Calculated properties

slab model of the monoclinic Hf0.5Zr0.5O2 (-111) surface (P21/c, free-standing, 8 cation layers), Hf and Zr ordered on alternating planes, unpassivated | one-shot HSE06 on r²SCAN+rVV10 orbitals and geometries (remark: not checked against measurements) | γ_surf (mean of both faces) 1.08 J m⁻² | excess energy over the monoclinic bulk crystal (space group P21/c) 185.3 meV per cation
slab model of the monoclinic ZrO2 (110) surface (P21/c, free-standing, 8 cation layers), HCl adsorbed on both faces, 3 per 39 Å² on each | r²SCAN+rVV10 (remark: not checked against measurements) | γ_surf (mean of both faces, relative to the crystal and free HCl at 0 K) -0.29 J m⁻² | E_form from bulk monoclinic P21/c and free molecular HCl at 0 K -88.0 meV per cation | average adsorption energy E_ads per HCl molecule, referenced to the clean slab (negative if favourable) -1.607 eV
a free-standing (100) film of 8 cation layers cut from monoclinic (P21/c) HfO2, bare | HSE06 on r²SCAN+rVV10 geometries (remark: not checked against measurements) | γ_surf (mean of both faces) 1.82 J m⁻² | excess energy over the monoclinic bulk crystal (space group P21/c) 386.5 meV per cation | vacuum-level difference ΔE_vac between the two sides (absolute value) 0.00 eV